Task: estimate the PET-OMat-S (machine-learned potential) result for substitutional copper on the nickel site (7-fold site) in CaNi₄PbSi₂ (P6̄m2, no. 187) (sublattice concentration 1/16).
Answer: substitution energy E_sub 0.55 eV